## Au<sub>7</sub>In<sub>3</sub> (P-3c1, trigonal), Hg substituting for Au (next to 7 Au and 3 In), sublattice concentration 1/42
DFT-LDA results
remark: doubtful: it includes the strain energy of another functional's geometry
substitution energy: 0.39 eV